DFT results

In₄Se₅ (C2, #5), temperature: 600, carriers: electrons, doping: 19; strained cells' stresses (r²SCAN+rVV10); input longitudinal modulus for the AMSET calculation: 50 GPa
AuZn2InSb8 (P21), temperature: 600, bands: hse06, carriers: holes, doping: 19; strained cells' stresses (r²SCAN); input longitudinal modulus for the AMSET calculation: 73 GPa
B₃NaSi (Pnma, #62), temperature: 300, bands: hse06, carriers: electrons, doping: 19; strained cells' stresses (r²SCAN); input longitudinal modulus for the AMSET calculation: 206 GPa
La₆O₁₂Te (R3̄, #148), temperature: 900, bands: hse06, carriers: electrons, doping: 19; strained cells' stresses (r²SCAN); input longitudinal modulus for the AMSET calculation: 202 GPa
AsGa₄Sb₃ (I4̄2m, #121); strained cells' stresses (r²SCAN+rVV10); input longitudinal modulus for the AMSET calculation: 110 GPa
YScTe2Se2 (C2/c), temperature: 600, bands: hse06, carriers: electrons, doping: 19; strained cells' stresses (r²SCAN); input longitudinal modulus for the AMSET calculation: 70 GPa
GaKSb₄ (Pnma, #62), temperature: 600, bands: hse06, carriers: holes, doping: 19; strained cells' stresses (r²SCAN); input longitudinal modulus for the AMSET calculation: 46 GPa
AgCuP₄ (P2₁, #4), temperature: 600, bands: hse06, carriers: holes, doping: 19; strained cells' stresses (r²SCAN); input longitudinal modulus for the AMSET calculation: 137 GPa
InLiPtTi (F4̄3m, #216), temperature: 600, bands: hse06, carriers: holes, doping: 19; strained cells' stresses (r²SCAN); input longitudinal modulus for the AMSET calculation: 219 GPa
Ru2ZrSi (Fm-3m), temperature: 900, bands: hse06, carriers: holes, doping: 19; strained cells' stresses (r²SCAN); input longitudinal modulus for the AMSET calculation: 387 GPa
TlSe-type thallium indium disulfide, temperature: 600, bands: hse06, carriers: electrons, doping: 19; strained cells' stresses (r²SCAN); input longitudinal modulus for the AMSET calculation: 46 GPa
PbSe₂Sn (P2₁/c, #14), temperature: 600, bands: hse06, carriers: electrons, doping: 19; strained cells' stresses (r²SCAN+rVV10); input longitudinal modulus for the AMSET calculation: 56 GPa